Simulation summary

## Ru$_6$V$_5$Si (space group Cmmm), Va$_{V}$[0] center (next to 8 Ru), pure-element reservoirs, 36-atom supercell
DFT-PBEsol results
formation energy E$_f$: 1.60 eV

## Tl2Se3 (space group C2/c), (010) surface, 12.6 Å film
GAM results
remark: doubtful: it includes the strain energy of another functional's geometry
E$_{surf}$: 0.12 J m-2

## AgYBaS$_2$Se (space group Cmcm), Sb$_{Se}$ center, site fraction 1/6
vdW-DF2 results
remark: doubtful: it includes the strain energy of another functional's geometry
ΔE$_{sub}$: 2.97 eV

## double perovskite NbInSr$_2$O$_6$ (010) surface (space group P2$_1$/c), 8.6 Å thin film
r²SCAN+D3(BJ)-ATM results
electron affinity (EA): 3.01 eV

## FeW$_2$Ta$_3$ (space group P4/mmm), Fe$_{Ta}$[0] center (8-fold site), supercell size: 24 atoms
MS-B86bl results
density of states N(E) averaged over approximately E$_F$ ± 0.4 eV: 0.697 states/eV per atom
spin polarisation near the Fermi level: 28.72 %
total magnetization of the cell: 4.509 μ_B
largest single-site spin moment (m$_{max}$): 1.974 μ_B

## ordered WS$_{1.5}$Te$_{0.5}$ (space group P2/m), nanosheet, N = 3 layers
HSE06+D3 results
average nearest-neighbor distance: 2.440 Å
height difference Δz between the highest and lowest atoms: 16.68 Å
mean interlayer distance: 6.596 Å

## ordered Ta$_{0.5}$Nb$_{0.5}$P (010) surface (space group Pc), 14.1 Å thin film
DFT (LDA) results
remark: doubtful: it includes the strain energy of another functional's geometry
E$_{surf}$: 2.83 J m-2

## Hg$_{19}$Rb$_5$ (space group I4/m)
DFT-PBEsol results
heat of formation: -0.22 eV/atom

## W$_4$YO$_{12}$ (space group I4/mmm), H$_{i}$[0] center, pure-element reservoirs, 34-atom supercell
hybrid DFT (HSE06) results
remark: doubtful: it includes the strain energy of another functional's geometry
formation energy E$_f$: 3.74 eV

## Ge6STe5 (space group P1), neutral Ge vacancy (site 6 of 6), 24-atom cell, from the pure elements
DFT-PBEsol results
formation energy E$_f$: 0.47 eV

## Hf$_3$S$_3$Se$_2$Te (space group P3m1), Bi$_{Te}$ center, site fraction 1/4
r²SCAN+D3(BJ) results
density of states N(E) averaged over approximately E$_F$ ± 0.4 eV: 0.189 states/eV per atom

## Sn$_4$InPd$_3$La$_2$ (space group P-4m2), v$_{Sn}$[0] center (site 3 of 3), pure-element reservoirs, 30-atom supercell
r²SCAN+SOC results
remark: doubtful: it includes the strain energy of another functional's geometry
formation energy E$_f$: 1.13 eV

## ZnCuTi$_4$ (space group P4/mmm)
MACE-MPA-0 (machine-learned potential) results
lowest zone-center optical phonon frequency (negative if imaginary): 101.2 1/cm

## SrSiAs$_2$, film, in (110) orientation,, slab thickness of about 10 Å, indexed in the ordered cell, As atoms nearest the surface replaced with Bi
HSE12 results
calculated energy gap: 1.54 eV

## BiSn$_2$Ba$_5$ (space group I4/mcm), v$_{Sn}$[0] center, pure-element reservoirs, 32-atom supercell
DFT (LDA) results
remark: doubtful: it includes the strain energy of another functional's geometry
formation energy E$_f$: 2.89 eV

## SnAu$_3$In (100) surface (space group Pmmn), 3.7 Å thin film
DFT (r2SCAN) results
remark: doubtful
density of states N(E) averaged over approximately E$_F$ ± 0.2 eV: 0.269 states/eV per atom